Computed values

monoclinic HfO2 (space group P21/c), interstitial Co, in its lowest form at each charge by HSE06 (remark: not checked against measurements) → relaxation volume in charge state +2 with the Fermi level at the valence band maximum 5.7 Å3, relaxation volume ΔV_rel of the +2 charge state, Fermi energy at the conduction band edge 5.8 Å3
w-aluminum nitride, hydrogen in an interstitial position, lowest-energy structure on the migration pathway by PBEsol (remark: a rival form or path lies close; not checked against measurements) → relaxation volume in charge state +1 with the Fermi level at the valence band maximum 5.6 Å3, relaxation volume ΔV_rel of the +1 charge state, Fermi energy at the conduction band edge 12.2 Å3
CsCl-type nickel monoaluminide, substitutional germanium on the nickel site by r2SCAN (remark: not checked against measurements) → defect relaxation volume 7.5 Å3, slope of the defect formation energy versus biaxial strain in the (001) plane (tensile positive) -60 meV/%, formation energy change per unit tensile strain under [100] uniaxial stress -18 meV/%
c-silicon, substitutional palladium dopant, minimum-energy configuration at every charge state by r2SCAN → relaxation volume in charge state +1 with the Fermi level at the valence band maximum -1.0 Å3, relaxation volume ΔV_rel of the +1 charge state, Fermi energy at the conduction band edge -3.8 Å3, min. slope of formation energy vs. (001) biaxial tensile strain across orientational variants of the defect, q = +1, EF = VBM -34 meV/%, largest (most positive) strain derivative of the formation energy among defect orientations, (001) biaxial tension, charge state +1, Fermi level at the valence band maximum 28 meV/%, strain derivative of the defect formation energy for uniaxial stress along [110] (tensile strain positive), charge state +1, EF at the VBM, minimum over defect orientations -64 meV/%, formation energy change per unit tensile strain under [110] uniaxial stress, highest value over orientations, q = +1, EF at the valence band maximum 32 meV/%
α-alumina (space group R-3c), substitutional carbon on the aluminum site neighboring substitutional fluorine on the oxygen site, minimum-energy configuration at every charge state by DD-r2SCAN (remark: not checked against measurements) → relaxation volume in charge state +2 with the Fermi level at the valence band maximum 2.7 Å3, relaxation volume ΔV_rel of the +2 charge state, Fermi energy at the conduction band edge 18.8 Å3, strain derivative of the defect formation energy, dE_f/dε, for biaxial tension in the (001) plane, q = +2, EF at the VBM 219 meV/%, strain derivative of the defect formation energy for uniaxial stress along [100] (tensile strain positive), charge state +2, EF at the VBM, minimum over defect orientations 69 meV/%, formation energy change per unit tensile strain under [100] uniaxial stress, highest value over orientations, q = +2, EF at the valence band maximum 93 meV/%
Al1 Au1 (space group P2₁/m), off-center Cl on the Au site, Au 2e site, nearest neighbor Al at 2.59 Å, β = 92° by r2SCAN → point-defect relaxation volume from a 240-site supercell calculation 10.8 Å3, d_min(defect–Al) 2.34 Å, off-center displacement of the Cl defect atom 0.97 Å, Bader net charge of the chlorine atom forming the defect -1.05 e
4H-silicon carbide (space group P6₃mc), iron in an interstitial position, minimum-energy configuration at every charge state by r2SCAN (remark: not checked against measurements) → Ω_rel at q = 0 9.7 Å3, biaxial strain coefficient of the formation energy, (001) plane, tensile strain positive, charge state q = 0 -272 meV/%, dE_f/dε (uniaxial stress ∥ [100], tensile ε > 0, q = 0) -109 meV/%
L12 scandium trialuminide (space group Pm-3m), substitutional zirconium on the aluminum site by PBEsol (remark: not checked against measurements) → defect relaxation volume 12.8 Å3, lower bound over defect orientations of the formation energy change per unit tensile biaxial strain in the (001) plane -130 meV/%, upper bound over defect orientations of the formation energy change per unit tensile biaxial strain in the (001) plane -83 meV/%, lowest slope of formation energy vs. tensile strain among defect orientations, uniaxial stress along [100] -73 meV/%, maximum ∂E_form/∂ε over orientations, uniaxial tension along [100] with lateral relaxation -34 meV/%